Q: What does r2SCAN+rVV10 give for Zr2Si2Te4Se3 (space group P-1)?
A: The shear modulus is 9.8 GPa and the elastic modulus is 25.6 GPa.

Task: estimate the r2SCAN result for La4NiN2 (space group #63).
Answer: shear modulus 28 GPa and elastic modulus 71 GPa

Task: estimate the r2SCAN result for WRu7 (space group #187).
Answer: shear modulus 199 GPa and elastic modulus 498 GPa

Task: estimate the r2SCAN result for CoSbS (space group #198).
Answer: shear modulus 93 GPa and elastic modulus 221 GPa

Task: estimate the r2SCAN result for Y3RuO7 (space group #20).
Answer: shear modulus 83 GPa and elastic modulus 211 GPa

Task: estimate the r2SCAN result for m-Ni4B3.
Answer: shear modulus 101 GPa and elastic modulus 265 GPa

Q: What does r2SCAN give for YGe (space group #141)?
A: The shear modulus is 32 GPa and the elastic modulus is 86 GPa.

Task: estimate the r2SCAN result for LaNi2Si2 (space group #139).
Answer: shear modulus 64 GPa and elastic modulus 163 GPa

Q: What does r2SCAN+rVV10 give for Sn4TeS3 (space group #146)?
A: The shear modulus is 11 GPa and the elastic modulus is 28 GPa.

Task: estimate the r2SCAN result for Mn4Fe3CuAs4 (space group #129).
Answer: shear modulus 50 GPa and elastic modulus 127 GPa

Task: estimate the r2SCAN result for Ca4Ru6O19 (space group #197).
Answer: shear modulus 37 GPa and elastic modulus 100 GPa

Task: estimate the r2SCAN result for La3TaSeS6 (space group #173).
Answer: shear modulus 22 GPa and elastic modulus 58 GPa

Q: What does r2SCAN+rVV10 give for Tl(IO3)(SeO4) (space group P21)?
A: The shear modulus is 11 GPa and the elastic modulus is 30 GPa.

Q: What does r2SCAN give for RuIr3Sn8 (space group Pm-3m)?
A: The shear modulus is 32 GPa and the elastic modulus is 88 GPa.

Q: What does r2SCAN give for La2Pt2O7 (space group Fd-3m)?
A: The shear modulus is 78 GPa and the elastic modulus is 206 GPa.

Q: What does r2SCAN give for perovskite NdCuO3 (space group #62)?
A: The shear modulus is 77 GPa and the elastic modulus is 200 GPa.